formula, symmetry, theory, remark, magnetic moment [μB per atom]
orthorhombic IInS, Pnma, r2SCAN+rVV10, -, 0.00
Ti7N8, Fm-3m, r²SCAN, -, 0.00
Zr3Te4, P-3m1, r2SCAN+D4, -, 0.00
hexagonal CuHfSn, P63mc, r²SCAN, -, 0.00
monoclinic Ba2MoO6Sr, P21/c, r2SCAN+U, -, 0.00
trigonal O9Sr6Y2, P-3m1, r2SCAN+rVV10, -, 0.00
orthorhombic B3RhV, Cmcm, r²SCAN, -, 0.00
tetragonal Ga2H3NbSbTi8, P4/mmm, r²SCAN, the magnetic order is undecided, 0.13
Ga5Al7O16, P63/mmc, r²SCAN, -, 0.00
Tl2Sb2O(PO4)2, P1, r²SCAN, -, 0.00
GaAl4P5, Cmc21, r2SCAN+rVV10, -, 0.00
rhombohedral BiCuSe4Sn2, R3m, r²SCAN, -, 0.00
tetragonal CaF4Mn, I41/a, r²SCAN, -, 0.00
Sc3FeCo8Al4, I4/mmm, PBEsol, -, 0.31
orthorhombic B6OsReRu, Amm2, r²SCAN, -, 0.00
ZrTi3O8, I-42d, HSE06+D3, -, 0.00
monoclinic La4O10, C2/m, r2SCAN+rVV10, the magnetic order is undecided, 0.00
orthorhombic INSeSnTh, Pmmn, HSE06, -, 0.00
orthorhombic GeRuSe, Pmn21, r2SCAN+rVV10, -, 0.00
tetragonal PaSn4, I4/m, PBEsol, -, 0.00
rhombohedral Hf7STe2, R-3m, r²SCAN, -, 0.00
NiAs-type ScTe, -, PBEsol, -, 0.00
tetragonal Be5STe4, I-4, r2SCAN+rVV10, -, 0.00
InGaP2, P3m1, r²SCAN, -, 0.00